First-principles data

Compound  System  Functional  Remark  Energy change from the stoichiometric interface (relative to O2 at 0 K, uncorrected) [eV per O added]
short-circuited W(110)/Hf0.5Zr0.5O2(001)/W(110) capacitor with a polar Pca2_1 film  8 cation planes thick, ordered alloy, bcc W strained to fit the film, abrupt single-domain model, polarization counted from cubic fluorite, with 1 O added for each outermost cation at its top interface, polarized toward the top interface  LDA on r²SCAN+rVV10 geometries  not checked against measurements; includes any change in the interface's reconstruction  -4.35